Computed values

r2SCAN+rVV10 gives GaNpCl4 (space group R-3m) a hole mass (in the ab plane) of 3.5 m_e and a hole mass (along c) of 9.1 m_e.

r2SCAN+U gives RaFeOsO6 (space group P312) a hole mass (in the ab plane) of 6.1 m_e.